Simulation summary

PBEsol predicts that TaNbCN [C2/m] has a DOS within ~0.2 eV of E_F of 0.313 states/eV per atom.
r2SCAN gives Ni9AuSb2 [P4/mmm] an average volume per atom of 12.5 Å³/atom.
PBEsol predicts that AgAuSnO2 [C2/c] has an electron effective mass m* of 0.41 m0.
PBEsol gives Sr2IrPt3Al4 [P-4m2] a wavenumber of the lowest-lying optical phonon at the Brillouin zone centre (negative if imaginary) of 57.52 cm^-1.
r2SCAN gives Cr2Pd3Pt3 [Fmmm] (spins ferromagnetic) (remark: doubtful: it includes the strain energy of another functional's geometry) a formation enthalpy of -0.24 eV atom⁻¹.
PBEsol predicts that EuCuSBr [P4/nmm] has a DOS within ~0.2 eV of E_F of 2.409 states/eV per atom, a spin polarization around the Fermi energy of 98.29 % and a largest on-site spin moment of 6.578 μB.
PET-OMat-S (machine-learned potential) predicts that CrTa4NbGe6 [P2/m] has an average volume per atom of 17.9 Å³/atom.
EAM (force field) gives Ti2CoAl5 [P4/mmm] (remark: without LO-TO splitting) a top zone-centre optical mode of 313 cm^-1.